First-principles data

## vacant O site near the interface of SiO$_2$ on Si$_3$N$_4$, 0.2 Å into the amorphous Si3N4 from interface 1, at a site bonded to 2 Si
HSE06 results
remark: one site in one model; one charge is only metastable; the glass itself may hold the carrier; the defect moves or rebonds away from this site; this method missed its lab check
Fermi level above the amorphous Si$_3$N$_4$ VBM at which charge states +1 and 0 have equal formation energy: -0.81 eV
E$_{CBM}$(a-Si$_3$N$_4$) − ε(+1/0): 5.25 eV
Fermi level above the amorphous SiO$_2$ VBM at which charge states +1 and 0 have equal formation energy: 1.61 eV
E$_{CBM}$(a-SiO$_2$) − ε(+1/0): 5.86 eV